Calculated properties

InRuO3 [Pnma] | r²SCAN+rVV10 | net spin moment: 0.20 μB/atom